Simulation summary

Ca3Ag2Ga2 (Pbcm) / r2SCAN / nearest-neighbour bond length d(Ag–Ga): 2.64 angstrom / nearest-neighbour bond length d(Ca–Ag): 3.10 angstrom / nearest-neighbour bond length d(Ca–Ga): 3.12 angstrom
orthorhombic TaOSCl7 (Pnma) / r2SCAN+rVV10 / nearest-neighbour bond length d(O–S): 1.48 angstrom / nearest-neighbour bond length d(S–Cl): 2.05 angstrom / nearest-neighbour bond length d(Ta–O): 2.24 angstrom / nearest-neighbour bond length d(Ta–Cl): 2.25 angstrom
tetragonal SnAlAg4 (P4/mmm) / r2SCAN / nearest-neighbour bond length d(Ag–Al): 2.71 angstrom / Ag–Ag nearest-neighbor distance: 2.89 angstrom / nearest-neighbour bond length d(Ag–Sn): 3.07 angstrom
LiHg2CdF8 (P-1) / r2SCAN / nearest-neighbour bond length d(Li–F): 1.94 angstrom / nearest-neighbour bond length d(Hg–F): 2.16 angstrom / nearest-neighbour bond length d(Cd–F): 2.25 angstrom